Computed values

We ran r2SCAN+rVV10 on tetragonal Y2Pt5P2 (space group P4/mmm, #123) and found that its formation enthalpy is -1.08 eV per atom. We ran PBEsol on triclinic K2Sn4SeS7 (space group P1, #1) and found that its average volume per atom is 28.9 Å³/atom. We ran r2SCAN on tetragonal Pb3SnHf2O9 (space group P4/mmm, #123) (at 1.5 GPa) (remark: doubtful) and found that its directionally averaged hole effective mass (harmonic mean) is 1.672 m₀. When cubic VReFe4 (space group F-43m, #216) (+1% biaxial strain in the (001) plane) is calculated with LDA, the total magnetic moment per atom is 0.51 μB/atom.